The reaction O-H* + RuO4 → O-RuO3(OH)* at a full inhibitor layer of butylphosphonic acid (bound by BuPO3H2 + OH* → PC4H10O3* + H2O; 3.4 per nm²) on amorphous SiO2 surface with an OH density of 4.1 nm⁻² (lateral cell area: 1.45 nm²) was studied in r2SCAN+rVV10 (remark: one patch of a glass that a learned potential made; the slab has a lower form), where its Bader charge of the reacting H atom at the transition state equals 0.66 e and its Bader charge of the reacting Ru atom at the transition state equals 2.44 e.
The reaction N-H* + SiMe2(NMe2)2 → N-SiMe2(NMe2)* + HNMe2 (SiMe2(NMe2)2 = bis(dimethylamino)dimethylsilane) on amorphous Si3N4 surface with 4.3 NH2 nm⁻² and 4.3 NH nm⁻² (lateral cell area: 1.16 nm²) was studied in r2SCAN+rVV10 (remark: one patch of a glass that a learned potential made; the slab has a lower form), where its Bader charge of the reacting H atom at the transition state equals 0.50 e and its Bader charge of the reacting Si atom at the transition state equals 3.03 e.
The reaction O-H* + ZrCl4 → O-ZrCl3* + HCl (first ligand exchange) on OH-terminated α-Al2O3(0001) with a bridging-OH coverage of 15.3 per nm² (1.37 nm² slab cell) was studied in r2SCAN+rVV10, where its Bader charge of the reacting H atom at the transition state equals 0.44 e, its Bader charge of the reacting Zr atom at the transition state equals 2.54 e and its Bader charge of the reacting Cl atom at the transition state equals -0.49 e.
Within r2SCAN+rVV10, the reaction O-H* + HfI4 → O-HfI3* + HI at a full inhibitor layer of aniline (bound by aniline + OH* → C6H6N* + H2O; 4.2 per nm²) on amorphous HfO2 surface with an OH density of 6.7 nm⁻² (lateral cell area: 1.19 nm²) (remark: one patch of a glass that a learned potential made) is found to have a Bader charge of the reacting H atom at the transition state of 0.14 e, a Bader charge of the reacting Hf atom at the transition state of 2.32 e and a Bader charge of the reacting I atom at the transition state of -0.10 e.